Simulation summary

* Q³ α-cristobalite SiO$_2$(101) surface (4.9 SiOH nm⁻²), band of the Si-O stretch of O bonded to Ru and Si (one mode per cell) at the reacting site before the step O-Ru(C5H5)* + H2O + H2O → O-Ru(OH)* + CpH + H2O (earlier: RuCp2 binds at O-H and loses Cp as CpH), supercell cross-section 1.6 nm²: PBEsol (remark: not checked against measurements; rough, from few k-points) integrated IR absorption intensity per cell, summed over both in-plane polarisations 38 km/mol
* ZnO, substitutional silver on the zinc site next to substitutional nitrogen on the oxygen site, q = +2, S = 1, approx. Cs point group: r2SCAN on HSE06 geometries (remark: such values missed their lab check; not corrected for spin contamination) D$_{SS}$ 26604 MHz, magnitude of the zero-field splitting parameter E (spin-spin contribution only) 639 MHz
* monoclinic ZrO$_2$ [P2$_1$/c, No. 14], substitutional chlorine on the oxygen site next to substitutional hafnium on the zirconium site, charge 0, spin 1/2, on the O site with 3 Zr at a mean 2.09 Å, about C1 symmetry, nucleus: Zr with 7 O at 2.06 to 2.29 Å, 5.58 Å from the atom with the most spin: PBEsol on HSE06 geometries Voronoi atomic spin population ρ 0.008 electrons
* wurtzite GaN [P63mc], Mn on Ga's site next to a vacancy of N, charge +2, spin 3/2, about Cs symmetry, nucleus: Ga with 3 N at 1.89 to 1.90 Å, 3.48 Å from the atom with the most spin, mean of 2 alike: HSE06 (remark: may be spin-contaminated) ⁶⁹Ga quadrupolar coupling constant C$_Q$ 82.9 MHz, electric field gradient asymmetry parameter 0.04, Voronoi atomic spin population ρ -0.152 electrons, s-orbital spin population in the atom's PAW sphere -0.005 electrons, N$_p$↑ − N$_p$↓ in the atom's PAW sphere -0.038 electrons, d contribution to the site's PAW-sphere spin magnetisation -0.007 electrons